Simulation summary

monoclinic hafnium dioxide, nearest-neighbor Sn_Hf–V_O pair, charge +1, spin 1/2, on the O site with 3 Hf at a mean 2.08 Å, about C1 symmetry, nucleus: O with 3 Hf at 2.06 to 2.09 Å, 3.54 Å from the atom with the most spin by PBEsol on HSE06 geometries (remark: this charge is never the stable one) -> a_iso(¹⁷O) -6.25 MHz, oxygen-17 anisotropic hyperfine constant b, defined by A∥ = a + 2b -1.86 MHz, Voronoi atomic spin population ρ 0.027 electrons
alpha-quartz SiO2 (space group P3221), Ir on Si's site, charge +2, spin 1/2, about C2 symmetry, nucleus: O with 2 Si at 1.58 to 1.63 Å, 3.89 Å from the atom with the most spin, mean of 2 alike by PBEsol on HSE06 geometries -> a_iso(¹⁷O) -0.12 MHz, oxygen-17 anisotropic hyperfine constant b, defined by A∥ = a + 2b -1.10 MHz, eQV_zz/h at the ¹⁷O nucleus -5.22 MHz, Voronoi atomic spin population ρ 0.006 electrons